At the SevenNet-0 (machine-learned potential) level, Ca₈Te₃SeCl₈ (space group C2/m, No. 12) (remark: without LO-TO splitting) shows a maximum zone-center phonon frequency (no LO-TO splitting) of 279 cm-1.
At the PBEsol level, VAu₂ intermetallic (space group Immm, No. 71) (remark: not the ground state; without LO-TO splitting) shows a maximum zone-center phonon frequency (no LO-TO splitting) of 203 cm-1.
According to PET-OMat-S (machine-learned potential), Hg₆S₂SeTe₃ (space group P3m1, No. 156) (remark: without LO-TO splitting) has a maximum zone-center phonon frequency (no LO-TO splitting) of 235 cm-1.
According to PBEsol, nickel silicide (NiSi₂) (space group Fm-3m, No. 225) (remark: without LO-TO splitting) has a maximum zone-center phonon frequency (no LO-TO splitting) of 330 cm-1.
At the r²SCAN+D3(BJ) level, C₅H₅ClIAs (space group P2₁/m, No. 11) (at 2 GPa) (remark: without LO-TO splitting) shows a maximum zone-center phonon frequency (no LO-TO splitting) of 3204 cm-1.
At the PET-OMat-S (machine-learned potential) level, calcium yttrium iron oxide (Ca₂YFe₃O₈) (space group P4/mmm, No. 123) (remark: without LO-TO splitting) shows a maximum zone-center phonon frequency (no LO-TO splitting) of 689 cm-1.
At the SevenNet-0 (machine-learned potential) level, barium ruthenium magnesium nitride (Ba₂RuMgN) (space group P4/mmm, No. 123) (remark: without LO-TO splitting) shows a maximum zone-center phonon frequency (no LO-TO splitting) of 472 cm-1.
At the HSE12s level, MgSc₂Fe intermetallic (space group P4/mmm, No. 123) (remark: without LO-TO splitting) shows a maximum zone-center phonon frequency (no LO-TO splitting) of 295 cm-1.